Simulation summary

compound; system; functional; remark; result
a free-standing (11-20) film of 10 cation layers cut from wurtzite (P63mc) GaN; with 3 H2O taken up on each face per 29 Å² cell; r²SCAN+rVV10; "not checked against measurements; some molecules are loosely bound and turn easily; sensitive to the arrangement of H"; "average bond length of 3-fold cation-coordinated NH at the termination with the lower vacuum level 1.94 angstrom; avg. Bader charge of 3-fold cation-coordinated NH on the slab face with lower E_vac -1.04 e; mean Bader charge of NH3 bound to no cations (at the face with the lower vacuum level) 0.04 e; avg. O bond length (O CN = 3, lower-E_vac side) 1.89 angstrom; mean Bader partial charge of O with cation coordination number 3 at the lower-vacuum-level termination -1.31 e; mean bond distance of OH attached to 1 cation on the side with the lower vacuum level 1.81 angstrom"
a free-standing (011) film of 8 cation layers cut from monoclinic (P21/c) HfO2; with 1 × (O replaced by NH) on each face per 37 Å² cell; r²SCAN+rVV10; not checked against measurements; "average bond length d_avg between surface NH and its 3 coordinating cations 2.30 angstrom; average Bader charge of surface NH bonded to 3 cations -1.23 e; average metal–oxygen bond distance for surface O bonded to 2 cations 1.97 angstrom; average Bader charge of surface O_2c -1.22 e; average metal–oxygen bond distance for surface O bonded to 3 cations 2.10 angstrom; average Bader charge of surface O_3c -1.32 e"
slab model of the tetragonal ZrO2 (100) surface (P42/nmc, free-standing, 8 cation layers); indexed on a 3.6 × 3.6 × 5.2 Å cell, with 3 × (O replaced by NH) on each face per 37 Å² cell; r²SCAN+rVV10; "not checked against measurements; it may have no barrier to the lower form; sensitive to the arrangement of H; only metastable"; "mean length of the bonds from μ_3-NH to cations on the higher-vacuum-level face 2.26 angstrom; average net Bader charge of NH with 3 cation neighbors at the higher-vacuum-level surface -1.22 e; mean length of the bonds from μ_2-NH2 to cations on the higher-vacuum-level face 2.39 angstrom; average net Bader charge of NH2 with 2 cation neighbors at the higher-vacuum-level surface -0.68 e; ⟨dM–O⟩ for μ_3-O at the higher-E_vac surface 2.15 angstrom; mean atoms-in-molecules (AIM) charge per O atom bonded to 3 cations at the face whose vacuum level lies higher -1.35 e"
unsupported (0001) nanosheet of 6 cation layers taken from the wurtzite polymorph of AlN (P6_3mc); 2×2 cell, with 4 × (OH⁻ added on the positive face and H⁺ added on the negative face) per 33 Å² cell; r²SCAN+rVV10; not checked against measurements; "d_avg(NH–cation) for 3-fold coordination at the negative polar surface 1.89 angstrom; average Bader charge qB of NH bridging 3 cations on the negatively polarised face -1.74 e"
a free-standing (0001) film of 8 cation layers cut from α (corundum, R-3c) Al2O3; indexed on a 4.8 × 4.8 × 13.0 Å cell, with 1 × (O replaced by NH) on each face per 20 Å² cell; r²SCAN+rVV10; not checked against measurements; "average bond length d_avg between surface NH and its 3 coordinating cations 1.85 angstrom; average Bader charge of surface NH bonded to 3 cations -1.57 e; average metal–oxygen bond distance for surface O bonded to 3 cations 1.78 angstrom; average Bader charge of surface O_3c -1.66 e"
Pca2_1 Hf0.5Zr0.5O2 (110) slab in vacuum (8 cation layers); polar axis c, Hf and Zr in alternate planes, with 1 × (O replaced by NH) on each face per 37 Å² cell; r²SCAN+rVV10; not checked against measurements; "average bond length d_avg between surface NH and its 3 coordinating cations 2.25 angstrom; average Bader charge of surface NH bonded to 3 cations -1.20 e; average metal–oxygen bond distance for surface O bonded to 2 cations 2.01 angstrom; average Bader charge of surface O_2c -1.27 e; average metal–oxygen bond distance for surface O bonded to 3 cations 2.09 angstrom; average Bader charge of surface O_3c -1.32 e"